Calculations on NaAlTe$_2$ in I$\bar{4}$2d with PBEsol yield a formation energy of -0.63 eV atom⁻¹. Calculations on PNO in I212121 (-1% biaxial strain in the (010) plane) with PET-MAD-S 1.6 (machine-learned potential) (remark: without LO-TO splitting) yield an ω$_{max}$(Γ) of 1244 cm-1. With PBEsol, we obtain for Ti$_2$V in P$\bar{3}$m1 a DOS within ~0.2 eV of E$_F$ of 1.847 states/eV per atom, an average v$_F$ of 2.284 10⁵ m/s, a G$_{Hill}$ of 30.30 GPa, an E$_{Hill}$ of 84.57 GPa, an elastic constant C$_{11}$ of 178.2 GPa and an elastic constant C$_{12}$ of 127.4 GPa. With HSE06, we obtain for AlPbO$_3$ in P$\bar{3}$1m a computed direct gap E$_g$,dir of 1.438 eV.